Computed values

Crystal; Symmetry; Case; Functional; Computed energy band gap [eV]; lab value
orthorhombic GeS; Pnma, #62; at the r2SCAN+rVV10 geometry; QSGW; 2.05; band gap = 1.65 eV